Compound  Symmetry  Case  Functional  Computed band gap [eV]  experiment
Sc2O3  Pbca  +1.2% (100) biaxial strain  HSE06  5.71  unstrained Sc2O3 (Ia-3): band gap 6.0 eV (approximate)
ZnNi5  Cmmm  +3% uniaxial strain along [100], other dimensions held  PBEsol+DMFT  0.00  -
AgBGeS4  I-4  -  WC  1.72  -
Al3InSbAs3  P3m1  -  r²SCAN+D3(BJ)  0.80  -